First-principles data

ordered RbCuTe0.5S0.5 (space group Pmmn) by HSE06 → calculated Eg 2.5 eV